InGaZnO4 (amorphous, bare surface), surface Ga atom (bonded to 3 O, and to Cl of the adsorbate; 1.9 Å below the adsorbate-free surface's top heavy atom) beside reacted BCl3 (split into BCl2 (on O and Zn) and Cl (on Ga)), adsorbate coverage of 0.86 per nm²; r²SCAN+rVV10 (remark: one small patch, and a learned potential made the glass; other products may be lower); minimum bond distance r_min(Ga–O): 1.81 angstrom; max. Ga-O bond distance: 1.88 angstrom; Ga–Cl bond length to the adsorbate: 2.13 angstrom